Calculated properties

Zr2PtGa2 (P4/mbm) | r2SCAN meta-GGA | elastic constant C<sub>11</sub>: 222 GPa | elastic constant C<sub>12</sub>: 160 GPa | elastic constant C<sub>13</sub>: 93.2 GPa | elastic constant C<sub>33</sub>: 231 GPa | elastic constant C<sub>44</sub>: 107 GPa | elastic constant C<sub>66</sub>: 97.6 GPa
YAgSn<sub>2</sub>Se<sub>4</sub> (yttrium silver tin selenide) (P2/m) | r2SCAN+rVV10 | elastic constant C<sub>11</sub>: 87.6 GPa | elastic constant C<sub>12</sub>: 38.4 GPa | elastic constant C<sub>13</sub>: 53.9 GPa | elastic constant C<sub>22</sub>: 97.2 GPa | elastic constant C<sub>23</sub>: 48.6 GPa | elastic constant C<sub>33</sub>: 96.0 GPa
Cu<sub>2</sub>CdSiTe<sub>2</sub>S<sub>2</sub> (Fmm2) | r2SCAN meta-GGA | elastic constant C<sub>11</sub>: 101 GPa | elastic constant C<sub>12</sub>: 31.5 GPa | elastic constant C<sub>13</sub>: 55.0 GPa | elastic constant C<sub>22</sub>: 112 GPa | elastic constant C<sub>23</sub>: 47.2 GPa | elastic constant C<sub>33</sub>: 81.2 GPa
C<sub>6</sub>H<sub>22</sub>Cl<sub>4</sub>N<sub>2</sub>Sn (P-1) | r2SCAN+rVV10 | elastic constant C<sub>11</sub>: 18.9 GPa | elastic constant C<sub>12</sub>: 12.1 GPa | elastic constant C<sub>13</sub>: 9.6 GPa | elastic constant C<sub>22</sub>: 29.3 GPa | elastic constant C<sub>23</sub>: 10.0 GPa | elastic constant C<sub>33</sub>: 22.6 GPa
Y-Pd-Ga compound Y<sub>3</sub>Pd<sub>4</sub>Ga<sub>2</sub> (C2/m) | r2SCAN meta-GGA | elastic constant C<sub>11</sub>: 119 GPa | elastic constant C<sub>12</sub>: 105 GPa | elastic constant C<sub>13</sub>: 76.8 GPa | elastic constant C<sub>22</sub>: 145 GPa | elastic constant C<sub>23</sub>: 105 GPa | elastic constant C<sub>33</sub>: 111 GPa
LaTa<sub>2</sub>O<sub>5</sub>N (P2<sub>1</sub>) | r2SCAN meta-GGA | elastic constant C<sub>46</sub>: -0.8 GPa
Zr5TiN6 (C2/m) | r2SCAN meta-GGA | elastic constant C<sub>46</sub>: 39.2 GPa
Mn-Ni-Ru-Zn compound MnNiRuZn (P4mm) | r2SCAN meta-GGA | elastic constant C<sub>11</sub>: 244 GPa | elastic constant C<sub>12</sub>: 155 GPa | elastic constant C<sub>13</sub>: 144 GPa | elastic constant C<sub>33</sub>: 218 GPa | elastic constant C<sub>44</sub>: 125 GPa | elastic constant C<sub>66</sub>: 130 GPa
Zr-Pd-Ga compound Zr<sub>2</sub>PdGa<sub>8</sub> (P4/mmm) | r2SCAN meta-GGA | elastic constant C<sub>11</sub>: 161 GPa | elastic constant C<sub>12</sub>: 62.9 GPa | elastic constant C<sub>13</sub>: 85.4 GPa | elastic constant C<sub>33</sub>: 169 GPa | elastic constant C<sub>44</sub>: 43.2 GPa | elastic constant C<sub>66</sub>: 34.9 GPa
Ce<sub>2</sub>BiN (cerium bismuth nitride) (P4/nmm) | r2SCAN+rVV10 | elastic constant C<sub>11</sub>: 109 GPa | elastic constant C<sub>12</sub>: 67.3 GPa | elastic constant C<sub>13</sub>: 17.2 GPa | elastic constant C<sub>33</sub>: 126 GPa | elastic constant C<sub>44</sub>: 18.0 GPa | elastic constant C<sub>66</sub>: 62.9 GPa
Mg-In compound Mg<sub>2</sub>In<sub>3</sub> (R-3m) | r2SCAN meta-GGA | elastic constant C<sub>11</sub>: 58.6 GPa | elastic constant C<sub>12</sub>: 30.7 GPa | elastic constant C<sub>13</sub>: 42.4 GPa | elastic constant C<sub>33</sub>: 70.2 GPa | elastic constant C<sub>44</sub>: 23.2 GPa | elastic constant C<sub>14</sub>: 0.4 GPa
Y-Ni-Rh compound Y<sub>3</sub>Ni<sub>2</sub>Rh<sub>7</sub> (R-3m) | r2SCAN meta-GGA | elastic constant C<sub>11</sub>: 280 GPa | elastic constant C<sub>12</sub>: 140 GPa | elastic constant C<sub>13</sub>: 116 GPa | elastic constant C<sub>33</sub>: 286 GPa | elastic constant C<sub>44</sub>: 54.2 GPa | elastic constant C<sub>14</sub>: 17.3 GPa
Ba-Ca-Ni compound Ba<sub>3</sub>CaNi (Pm-3m) | r2SCAN meta-GGA | elastic constant C<sub>11</sub>: 27.0 GPa | elastic constant C<sub>12</sub>: 9.7 GPa | elastic constant C<sub>44</sub>: 10.5 GPa
Sc<sub>7</sub>Ru<sub>2</sub>Te<sub>2</sub> (scandium ruthenium telluride) (Imm2) | r2SCAN meta-GGA | elastic constant C<sub>44</sub>: 39.8 GPa | elastic constant C<sub>55</sub>: 45.2 GPa | elastic constant C<sub>66</sub>: 45.8 GPa
Cs-Tl-Bi compound Cs<sub>3</sub>TlBi<sub>2</sub> (Ibam) | r2SCAN+rVV10 | elastic constant C<sub>44</sub>: 3.4 GPa | elastic constant C<sub>55</sub>: 8.1 GPa | elastic constant C<sub>66</sub>: 4.7 GPa
Y2Ni3IrP4 (P-4m2) | r2SCAN meta-GGA | elastic constant C<sub>11</sub>: 231 GPa | elastic constant C<sub>12</sub>: 123 GPa | elastic constant C<sub>13</sub>: 125 GPa | elastic constant C<sub>33</sub>: 277 GPa | elastic constant C<sub>44</sub>: 86.7 GPa | elastic constant C<sub>66</sub>: 26.2 GPa